Calculated properties

| compound | space group | theory | remark | result |
|---|---|---|---|---|
| monoclinic K3Na2LiTeO6 | #9 | r2SCAN | signs depend on the cell's orientation | SHG tensor component d11 0.63 pm/V; SHG tensor component d13 0.18 pm/V; SHG tensor component d33 -0.10 pm/V; SHG tensor component d31 -0.04 pm/V; SHG tensor component d12 -0.02 pm/V; SHG tensor component d32 0.01 pm/V |
| cubic ordered Cd0.125Zn0.875Se | #216 | r2SCAN | signs depend on the cell's orientation | SHG tensor component d14 -24.4 pm/V |